Calculated properties

r²SCAN+rVV10 gives AgAl5O8 (F-43m) a net magnetization of 0.00 μB/atom.
r²SCAN, averaged at 300 K, over all directions predicts that monoclinic Sr2GeS4 (P21/m) has a mean hole effective mass mh* of 0.94 m_0.
r²SCAN+rVV10 predicts that MgCdSi2P4 (I-4) has a ΔHf of -0.40 eV per atom.
DFT (r2SCAN) predicts that the (310) surface plane of tetragonal Sc4ZrN4 (I4/m) has a work function of 2.52 eV.
r²SCAN+rVV10 gives orthorhombic La5As4Te (Immm) a net magnetization of 0.00 μB/atom.
r²SCAN+rVV10 predicts that the (11-21) surface plane of hexagonal RuB (P-6m2) has a surface energy of 3.23 J m-2.
r²SCAN+U predicts that Sr2Cr2F10·H2O (Cmce) has a bulk modulus K of 71 GPa.
DFT (r2SCAN) gives the (331) surface plane of cubic Y16Rh15Cd (Fm-3m) a surface energy of 1.40 J m-2.
r²SCAN+rVV10 predicts that the (100) surface plane of monoclinic SO3 (P21/c) has an ionization energy of 9.71 eV.
r²SCAN+rVV10 predicts that the (101) surface plane of orthorhombic Ca2Ga2O5 (Ima2) (remark: may be polar) has a surface energy of 1.74 J m-2.
DFT (r2SCAN) predicts that the (11-20) surface plane of hexagonal V4Ge2C (P-62m) has a r²SCAN adsorption energy E_ads of molecularly adsorbed H2O of -1.31 eV.
r²SCAN+U+rVV10 gives the (100) surface of spinel CdFe2O4 (Fd-3m) (remark: may be polar) a surface energy of 1.59 J m-2.
DFT (r2SCAN) predicts that orthorhombic Sc5Si2Sb2 (Cmce) has a bulk modulus K of 79 GPa.
DFT (r2SCAN) predicts that the (015) surface of Ir2Pd (Immm) has a work function of 5.27 eV.
DFT (r2SCAN) gives the (0001) surface of BaGeTeO6 (P-6c2) an Ead for H2O adsorption of -1.12 eV.
hybrid DFT (HSE06) gives cubic Ga3AlP4 (P-43m) a computed energy band gap of 2.28 eV.